DFT results

| Crystal | Space group | Functional | Mean electron mass [electron masses] |
|---|---|---|---|
| monoclinic LaBaSb<sub>2</sub>Te<sub>6</sub> | P2<sub>1</sub>/c | r2SCAN+rVV10 | 0.21 |
| monoclinic Mg<sub>2</sub>Ba<sub>2</sub>Sb<sub>3</sub> | C2/m | r2SCAN+rVV10 | 0.52 |
| tetragonal In<sub>2</sub>TeS<sub>2</sub> | I4<sub>1</sub>md | r2SCAN+rVV10 | 0.25 |
| Tl3BS3 | P21/m | r²SCAN | 0.36 |
| orthorhombic MnSbO<sub>4</sub> | Pbcn | r2SCAN+U | 1.90 |
| orthorhombic BaH<sub>4</sub>S<sub>3</sub> | Pmc2<sub>1</sub> | r2SCAN+rVV10 | 0.86 |
| monoclinic Y<sub>2</sub>CeNa<sub>3</sub>S<sub>6</sub> | C2/m | r²SCAN | 0.83 |
| orthorhombic InLi<sub>3</sub>As<sub>2</sub> | Ibam | r²SCAN | 0.33 |
| monoclinic W<sub>2</sub>HoLiO<sub>8</sub> | P2/c | r²SCAN | 5.20 |
| monoclinic LaK<sub>2</sub>P<sub>2</sub>S<sub>7</sub> | P2<sub>1</sub>/c | r2SCAN+rVV10 | 1.40 |
| CaBi2SnO6 | R3 | r²SCAN | 0.97 |
| hexagonal Al<sub>2</sub>AuAgO<sub>4</sub> | P-6m2 | r²SCAN | 0.58 |
| monoclinic CdCuTlS<sub>2</sub> | P2/c | r2SCAN+rVV10 | 0.41 |
| triclinic C<sub>16</sub>H<sub>22</sub>Cl<sub>2</sub>N<sub>2</sub>O<sub>6</sub>PdS<sub>2</sub> | P-1 | r2SCAN+rVV10 | 27.00 |
| Sr2CuAgAs2 | P-6m2 | r²SCAN | 0.06 |
| KZn4SbO7 | P63mc | r²SCAN | 0.23 |
| cubic MnKRbF<sub>6</sub> | F-43m | r2SCAN+U | 4.10 |
| monoclinic VCoO<sub>4</sub> | C2/m | r2SCAN+U | 2.30 |
| BaSb2Te4 | Cmcm | r2SCAN+rVV10 | 0.19 |
| tetragonal YNbO4 | I41/a | r²SCAN | 3.10 |
| triclinic C<sub>24</sub>H<sub>20</sub>N<sub>6</sub>O<sub>2</sub> | P-1 | r2SCAN+rVV10 | 7.20 |
| rhombohedral PuBe<sub>2</sub>Ba<sub>2</sub>O<sub>6</sub> | R-3m | r²SCAN | 7.10 |
| monoclinic HfAgSi<sub>2</sub>O<sub>7</sub> | C2 | r²SCAN | 8.60 |
| sarrabusite (Pb<sub>5</sub>CuSe<sub>4</sub>O<sub>12</sub>Cl<sub>4</sub>) | - | r²SCAN | 14.00 |